DFT results

1. ScNiC₂, (100) slab, around 8 angstroms thick, outermost nickel swapped out for iron: PBEsol total magnetic moment per atom 0.1 μB per atom
2. NbS (space group P3m1, trigonal), substitutional In impurity at the Nb site, 1 of 18 replaced: AM05 D(E) averaged from about 0.4 eV below to about 0.4 eV above EF 0.641 states/eV per atom
3. V₂RhPd₂ (space group I4/mmm, tetragonal), (110) facet, 5.7 Å thick film: PBEsol calculated VBM–CBM gap 0.0 eV
4. Pd₉Cu₂Bi (space group P4/mmm, tetragonal): r²SCAN length of lattice vector a 3.988 Å, c 11.44 Å
5. Ti5GeSb2 (space group I4/mcm): HSE06 D(E) averaged from about 0.4 eV below to about 0.4 eV above EF 0.571 states/eV per atom
6. Ba₂In₅Ga₃ (space group P-4m2, tetragonal), neutral missing Ga atom (4-fold site), cell size N_atoms = 30: r²SCAN D(E) averaged from about 0.4 eV below to about 0.4 eV above EF 0.274 states/eV per atom
7. Hg3ZnSTe3 (space group R3m), In substituting for Zn, 1 in 4: optPBE-vdW (remark: doubtful: it includes the strain energy of another functional's geometry) substitution energy 0.5 eV
8. Ti4TaAl5 (space group P2/m), (110) surface, 7.7 Å film: PBEsol D(E) averaged from about 0.2 eV below to about 0.2 eV above EF 0.994 states/eV per atom
9. HgZn₃SeTe₃ (space group Amm2, orthorhombic), neutral missing Zn atom (next to 1 Se and 3 Te), cell size N_atoms = 32: r²SCAN average displacement of first-nearest-neighbor atoms away from the defect site -0.120 Å, greatest distance moved by any host atom 0.354 Å
10. HfZn₃Ga₃ (space group R-3m, rhombohedral), substitutional Cd impurity at the Ga site, 1 of 12 replaced: HSE06 substitution energy 0.8 eV
11. Ga₅Al₃Sb₈ (space group Cmm2, orthorhombic), substitutional Se impurity at the Sb site (next to 3 Al and 1 Ga), 1 of 16 replaced: HSE06 (remark: doubtful: it includes the strain energy of another functional's geometry) substitution energy 0.1 eV
12. InGa7TeSe7 (space group P3m1), neutral Se vacancy (site 6 of 7), 48-atom cell: rVV10 calculated highest occupied to lowest unoccupied eigenvalue gap 0.126 eV
13. BaGeP₂ (space group I-42d, tetragonal), (110) facet, 20.3 Å thick film: HSE06 EA 2.7 eV
14. Y₃O (space group P6₃22, hexagonal): HISS D(E) averaged from about 0.4 eV below to about 0.4 eV above EF 0.918 states/eV per atom
15. Mg₃LaY₂Ir₃ (space group Amm2, orthorhombic), (010) facet, 6.3 Å thick film: HSE12 calculated VBM–CBM gap 0.0 eV
16. K2NiF4-type Ba₂SnO₄, substitutional Rb impurity at the Ba site, 1 of 10 replaced: mBEEF (remark: doubtful: it includes the strain energy of another functional's geometry) substitution energy 4.6 eV